monoclinic HfO₂ (P2₁/c), Sr_Hf–N_O, charge -1, on the O site with 3 Hf at 2.04 to 2.14 Å, atom: N with 1 O at 1.54 Å, 3 Hf at 2.05 to 2.56 Å and 1 Sr at 2.68 Å, part of the defect | PBEsol ΔSCF on r²SCAN geometries (remark: such values missed their lab check) | N 1s binding energy minus that of nitrogen substituting for oxygen in charge state -1: 2.49 eV
bare (010) face of beta-Ga₂O₃, N atom (bonded to O of the surface) of reacted NF3 (split into NO (with O from the slab, with no bond to the surface) and 3 × F (on Ga)), coverage 0.73 per nm² | PBEsol ΔSCF on r²SCAN+rVV10 geometries (remark: not checked against measurements; the surface is metastable, as it has a lower form; other products may be lower; less sure, as electrons probably drifted into a level that the hole pulls down; functionals disagree widely) | N 1s BE shift from N with 3 bonded F neighbors in NF₃ vapor: -5.01 eV
bare β-Si3N4(10-10), N atom (in C6H6N; bonded to H and C, and to Si of the surface) of reacted aniline (split into C6H6N (on Si) and H (on N)), coverage 0.76 per nm² | r²SCAN ΔSCF on r²SCAN+rVV10 geometries (remark: not checked against measurements; other products may be lower) | N 1s core-level shift (CLS) referenced to N bonded to 2 H and C in a free aniline molecule: -0.22 eV | initial-state part of the N 1s shift (relative to N bonded to 2 H and C in gaseous aniline): 1.44 eV | final-state (screening) part of the N 1s shift (relative to N bonded to 2 H and C in gaseous aniline): -1.66 eV
α-cristobalite SiO2(101) with 4.9 single silanols per nm², N atom (in C10H26HfN3; bonded to 2 C and Hf; one of 2 alike) of the adsorbed product of the step O-Hf(NEt2)3* → O-Hf(NHEt)(NEt2)2* + CH2=CH2 (earlier: Hf(NEt2)4 binds at O-H and loses NEt2 as HNEt2), coverage 0.61 per nm² | r²SCAN ΔSCF on r²SCAN+rVV10 geometries (remark: not checked against measurements; the product may have lower forms) | core-level N 1s binding-energy shift relative to N bonded to 2 C and Hf in gaseous Hf(NEt2)4: 0.10 eV | initial-state part of the N 1s shift (relative to N bonded to 2 C and Hf in gaseous Hf(NEt2)4): 0.56 eV